First-principles data

At the r2SCAN level, Ho3Rh2Si3 [Cmcm, no. 63] shows a mean atomic volume of 18.7 Å³ per atom. According to r2SCAN, NdCuZn [Pnma, no. 62] has a formation energy per atom of -0.30 eV/atom.